Simulation summary

crystal & symmetry & theory & result & observed \\
\hline
Cu2MgSiSe4 & I-42m & r²SCAN shifted to the HSE06 gap & long-wavelength refractive index 2.57; high-frequency relative permittivity 6.62; 589 nm refractive index 2.86; double refraction at long wavelengths 0.090; optical anisotropy Δn (589 nm) 0.118; direct absorption onset at α = 1 μm⁻¹ 2.07 eV & - \\
O & Fmmm, no. 69 & r²SCAN+rVV10 shifted to the HSE06 gap & long-wavelength refractive index 1.55; high-frequency relative permittivity 2.39; 589 nm refractive index 1.58; double refraction at long wavelengths 0.254; optical anisotropy Δn (589 nm) 0.243; Abbe number V$_d$ 21 & O2 (solid): refractive index = 1.25 (4 K) \\